Q: What does hybrid DFT (HSE06) give for a B interstitial (B_i) in InAl3As4 [P-43m, No. 215] (ordered compound, μi set to the pure elements) (remark: a lower state may be missing; not checked against measurements)?
A: The midgap formation energy is 3.80 eV, the equilibrium charge state for a mid-gap Fermi level is 1 e, the formation energy in the +3 charge state with the Fermi level at the valence band maximum is 2.57 eV, the formation energy in the +1 charge state with the Fermi level at the valence band maximum is 2.73 eV and the formation energy in the -1 charge state with the Fermi level at the valence band maximum is 5.60 eV.

Task: estimate the r2SCAN + T-matrix and Boltzmann transport result for Fe substituting for Ga (FeGa) in β-Ga2O3 [C2/m, No. 12] (octahedral Ga site, charge state +1, 2 unpaired electrons, no free-carrier scattering, 1×10²⁰ cm⁻³) (remark: this method missed its lab check on dopants that give free carriers; the defect's scattering is probably a little low; leaves out scattering by the defect's spin or reorientation; the change in the bonds probably reaches beyond the atoms calculated; the longest shear waves are probably too slow).
Answer: average inverse relaxation time for phonon-defect scattering at 1 THz (force-constant change ΔK only) 0.078 ns⁻¹

Q: What does RPBE//rev-vdW-DF2 give for CH2C(O)CHC(CH)O* + O* → CH2C(O)CHC(C)O* + OH* on Rh(100)?
A: The activation energy Ea (reference: reactants adsorbed separately) is 1.08 eV.

Q: What does rev-vdW-DF2 give for the reaction SiH4* → SiH3* + H* on Si-terminated NiSi2(111) precovered with 9.5 Cl per nm² (1.15 nm² cell) (remark: not checked against measurements; the surface itself rearranges; the layer rearranges into a higher form than its reference, and a lower one may exist)?
A: The reaction energy with each species adsorbed separately is 0.51 eV.

Task: estimate the PBE0-D4//rev-vdW-DF2 result for solid Pd(C11H11N2)(acac) (C11H11N2 has SMILES Cc1cc(C)c(-c2ccccn2)[n-]1) (crystalline molecular solid, P21/c symmetry, primitive-cell Z = 8) (remark: the same calculation in rev-vdW-DF2 missed its lab check on differences between like compounds).
Answer: sublimation energy excluding zero-point and thermal contributions 140.8 kJ/mol, estimated sublimation enthalpy ΔH_sub at 298 K (static ΔE_sub − 2RT) 135.9 kJ/mol and D4 dispersion correction to the static sublimation energy 148.0 kJ/mol

Task: estimate the rev-vdW-DF2 result for adsorbed C2H6 on Al-terminated Ni2Al3(10-11) (remark: this method missed its lab check).
Answer: adsorption energy (negative values indicate binding) -0.22 eV and E_f (vs. CH4(g), H2(g)) 0.49 eV

Task: estimate the ωB97M-V/C-PCM//B3LYP-D4 result for peroxyacetic acid/HF oxidation of the Si-Si bond in the silicon cluster model SiH(OH)2-SiH3, in water (3 extra waters included explicitly, relative to the preassociated etchant at 1 M, multistep oxidation path) (remark: this method missed its lab check; the change with temperature is unreliable).
Answer: lg(k/s⁻¹) per bond from Eyring theory at 80 °C and c(preassociated etchant) = 1 mol/L 1.1

Q: What does PBEsol on HSE06 geometries give for Zn substituting for Al (ZnAl) in AlN (charge 0, spin 1/2, about C3v symmetry, nucleus: N with 3 Al at 1.90 Å and 1 Zn at 2.23 Å, with the most spin)?
A: The isotropic part of the nitrogen-14 hyperfine tensor is 11.6 MHz, the dipolar hyperfine coupling T of ¹⁴N (A∥ = A_iso + 2T) is 19.9 MHz, the e²Qq/h (¹⁴N) is 3.78 MHz and the Voronoi spin population of the atom is 0.419 electrons.

Task: estimate the r2SCAN on HSE06 geometries result for Fe substituting for Si (FeSi) in zinc-blende SiGe [F-43m, No. 216] (an ordered alloy, charge -1, spin 5/2, about Td symmetry, nucleus: Fe with 4 Ge at 2.43 Å, part of the defect and with the most spin) (remark: the ground state is unsure).
Answer: Voronoi spin population of the atom 3.716 electrons

Q: What does RPBE//r2SCAN+rVV10 give for the etch step (*Si)3Si(OH) + OH(g) → Si-O-Si, with the radical bridging the two atoms whose bond has parted (OH• breaking the Si-Si back bond) on Si(111) whose top-layer Si atoms each carry one H (1.15 nm² supercell) (remark: not checked against measurements; its electronic state is in doubt)?
A: The ΔE from the separated reactants to the product is -1.34 eV.

Q: What does PBEsol on r2SCAN geometries give for Ca interstitial in a-Ga2O3 (charge state +2, averaged over cells) (remark: not checked against measurements; a learned potential made the glass; a lower path may be missing)?
A: The Em (10 Å, from lowest-energy site) is 3.13 eV.

Task: estimate the transition-state theory on r2SCAN+rVV10 result for the reaction Si-O + H2S → Si-SH + H-O of one molecule with one Si-O bond in borophosphosilicate glass with three B and two P to 14 Si (modelled as Si28B6P4O75) (at one 1.62 Å bond picked for a low transition state, with the attacked Si bonded to 4 O, and the leaving O to 2 Si at an angle of 144° to the bond) (remark: not checked against measurements; the glass is a bond-switching model; no tunnelling or back reaction).
Answer: log10 of the frequency factor in s⁻¹ at 25 °C, zero-point term included 13.2, common logarithm of the rate constant in s⁻¹ at T = 400 °C, given a molecule neighboring the bond 1.5, common logarithm of the rate per bond in s⁻¹ at sorption equilibrium with 1 bar of gas at 400 °C -3.5, log10 of the frequency factor in s⁻¹ at 400 °C, zero-point term included 12.5, common logarithm of the rate constant in s⁻¹ at T = 900 °C, given a molecule neighboring the bond 6.0 and common logarithm of the rate per bond in s⁻¹ at sorption equilibrium with 1 bar of gas at 900 °C 0.4

Q: What does hybrid DFT (HSE06) give for Li substituting for Be (LiBe) in alpha-BeO (μ_tot(q = +1) = 2 μB, μ_tot(q = 0) = 1 μB) (remark: from an extrapolated curve; such barriers missed their lab check, and real ones can be far lower)?
A: The classical hole-capture energy barrier from the crossing of the configuration-coordinate curves, initial charge 0 is 0.20 eV and the Marcus hole-capture barrier, q = 0 is 0.20 eV.

Q: What does harmonic transition-state theory on optB88-vdW//rev-vdW-DF2 give for H loss from SiH3CH3* to give SiH2CH3* and H* on the Si-terminated (112) facet of tetragonal-phase MoSi2 already carrying 5.6 I adatoms per nm² (supercell area of 1.24 nm²) (remark: the same calculation in rev-vdW-DF2 missed its lab check on clean surfaces' barriers; the barrier may be far too high, as the path may not begin at the reactant's lowest pose; the surface itself rearranges; the layer rearranges into a higher form than its reference, and a lower one may exist; the search may have missed a lower arrangement of the layer)?
A: The base-10 logarithm of the reaction probability per incident gas molecule at 300 °C, if not blocked by the layer is -9.9.

Task: estimate the RPBE//rev-vdW-DF2 result for the loss of one I atom from adsorbed HfI4 to the Hf/N-terminated HfN(100) surface, leaving HfI3* and I*.
Answer: forward activation barrier from the adsorbed reactant 0.63 eV and transition-state energy relative to the gas-phase reactant -2.10 eV

Q: What does harmonic transition-state theory on RPBE//rev-vdW-DF2 give for the Si3H8* → SiH3SiHSiH3* + H* step on Ni-terminated δ-Ni2Si(100), indexed with b < a < c, at an Si precoverage of 13.4 nm⁻² (supercell area of 1.05 nm²) (remark: the surface itself rearranges)?
A: The log10 of the reverse rate constant in s⁻¹ at 300 °C, per site at unit coverages is -3.9.

Task: estimate the DD-r2SCAN result for the Al–H complex (Al_Si–H_i) in 4H-SiC [P6_3mc, No. 186] (at the k site of Si, total magnetic moment 1 μ_B for q = -1 and 0 μ_B for q = -2) (remark: one charge is never the lowest (negative U); the pair isn't bound at some charges; such values missed their lab check).
Answer: Franck–Condon relaxation energy in charge state -1 after a vertical transition from charge state -2 0.68 eV, S (q = -1, from the q = -2 geometry) 10, effective phonon energy at charge -1, -1/-2 configuration coordinate 64 meV, Franck–Condon relaxation energy in charge state -2 after a vertical transition from charge state -1 0.84 eV, S (q = -2, from the q = -1 geometry) 11 and effective phonon energy at charge -2, -1/-2 configuration coordinate 75 meV

Q: What does optB88-vdW//rev-vdW-DF2 give for the reaction AlH(CH3)2* → AlH(CH3)* + CH3* on Al-terminated RuAl(100) precovered with 1.9 chd per nm² (1.61 nm² cell, chd: 1,3-cyclohexadiene) (remark: this method puts whole depositions too far uphill)?
A: The reaction energy with each species adsorbed separately is 0.38 eV.

Task: estimate the LAK on r2SCAN geometries result for an O atom (bonded to 2 In and 1 Zn; 3.40 Å from the defect) at an O vacancy holding one H (charge -1; as H on metal; the missing O was bonded to 2 In and 2 Zn; nearest metals Zn at 1.8 Å, Zn at 1.9 Å, In at 2.4 Å, In at 3.1 Å and Zn at 3.5 Å) in amorphous mixed oxide of indium, gallium and zinc in the atomic proportions 2:1:3 (remark: such values missed their lab check; a learned potential made the glass; the structure isn't a minimum in HSE06; it may ionize in a larger cell; metals trap two of the electrons, and in HSE06 such forms are almost never as stable as charge +1).
Answer: nuclear quadrupole coupling constant C_Q of ¹⁷O 5.37 MHz

Task: estimate the hybrid DFT (HSE06) result for Mg on Zr's site next to Nb on Zr's site in monoclinic ZrO2 [P21/c] (in its lowest form at each charge) (remark: the supercell may bias an open shell's anisotropy; not checked against measurements).
Answer: ∂E^f/∂ε_biax, (001) plane, tensile ε > 0, q = -2, EF = VBM -27 meV/% and ∂E_form/∂ε for [100] uniaxial loading with free lateral relaxation, tensile strain positive, charge -2, Fermi energy at the VBM -62 meV/%

Task: estimate the RPBE on r2SCAN geometries result for the recoil ejection of Hf from the surface of rearranged form of bare monoclinic HfO2(001), then modified (added HCl: 0.9 per nm²) (outward kick perpendicular to the surface on the Hf atom (5 Hf-O plus 1 Hf-Cl surface bonds, 1.97 Å below the top atom), 1.06 nm² supercell at 0 K) (remark: not checked against measurements).
Answer: unrelaxed binding energy of Hf (cost of removal as a neutral atom, all atoms fixed) 22.04 eV

Q: What does hybrid DFT (HSE06) give for interstitial H near the interface of nitrided SiO2 on 4H-SiC(11-20) (depth of 1.4 Å in amorphous SiO2 from interface 1, 1 N neighbor(s) in charge state +1, 1 Si neighbor(s) in charge state -1) (remark: one site in one model; a metastable level; the H stays a proton, with its electrons on the stack's own atoms; this method missed its lab check; includes rebonding)?
A: The ε_vert(0 → -1) − E_VBM of 4H-SiC is 3.56 eV, the relaxation energy after the vertical transition from charge 0 to -1 is 1.81 eV, the ε_vert(-1 → 0) − E_VBM of 4H-SiC is -0.18 eV, the relaxation energy after the vertical transition from charge -1 to 0 is 1.93 eV and the configuration coordinate displacement ΔQ for the 0/-1 transition is 8.0 amu^½ Å.

Q: What does transition-state theory on r2SCAN+rVV10 give for the reaction Si-O + HCl → Si-Cl + H-O of one molecule with one Si-O bond in densified SiO2 glass (one site chosen for a low-lying TS, d(Si–O) = 1.64 Å, ∠Si–O–Si = 133°, 4 O on the attacked Si, 2 Si on the leaving O) (remark: not checked against measurements; the glass is a bond-switching model; rough, as the saddle's unstable mode wasn't resolved; a higher saddle may lie on the way; no tunnelling or back reaction)?
A: The log10 of the frequency factor in s⁻¹ at 25 °C, zero-point term included is 12.2, the common logarithm of the rate constant in s⁻¹ at T = 400 °C, given a molecule neighboring the bond is 7.5, the common logarithm of the rate per bond in s⁻¹ at sorption equilibrium with 1 bar of gas at 400 °C is 0.0, the log10 of the frequency factor in s⁻¹ at 400 °C, zero-point term included is 12.1, the common logarithm of the rate constant in s⁻¹ at T = 900 °C, given a molecule neighboring the bond is 9.4 and the common logarithm of the rate per bond in s⁻¹ at sorption equilibrium with 1 bar of gas at 900 °C is 2.2.

Task: estimate the r2SCAN on r2SCAN+rVV10 geometries result for a surface O atom (bonded to 2 H and Al; donating an H bond to O; 0.2 Å below the adsorbate-free surface's top heavy atom) beside intact adsorbed HfCl4 on hydroxylated α-Al2O3(0001), with 5.1 terminal OH and 5.1 bridging OH per nm² (coverage 0.73 per nm²) (remark: a bond of the surface opens).
Answer: Bader atomic charge q(O) in the electronic ground state -1.43 e and Bader charge of O with the core hole (hole charge included) -0.90 e